DFT results

DD-r2SCANH predicts that BN (#151) has a theoretical band gap of 6.48 eV. In the lab, BN (hexagonal, P63/mmc) shows a band gap of 5.96 eV (quasi-direct).

r2SCAN predicts that the CaNi₂B₂ (103) surface (#139) (no spin) has a work function of 3.30 eV.

r2SCAN gives CsRb3Zn2O3(O2) (Cm) an energy of formation of -1.32 eV/atom.

r2SCAN+rVV10 predicts that KPdPtGe₂ (#107) has an energy of formation of -0.29 eV/atom.